DFT results

According to r²SCAN, CdHgSSe [Pmn21, orthorhombic] has a volume per atom of 27.4 Å³/atom.